DFT results

[PBEsol] AgSn₂ [I4/mcm]: formation energy from the elements = -0.03 eV atom⁻¹
[r2SCAN+D3(BJ)] Bi4Sb2S3 [P-3m1]: calculated Eg = 0.59 eV
[MACE-MPA-0 (machine-learned potential)] La4IrIn3 [Pmm2] (remark: doubtful: it relaxed to a cell whose proportions differ from the given one's by over 8%; without LO-TO splitting): highest-frequency Γ mode without LO–TO splitting = 145 cm-1
[rSCAN] TiBiS₂ [P-6m2]: volume per atom = 21.9 A^3/atom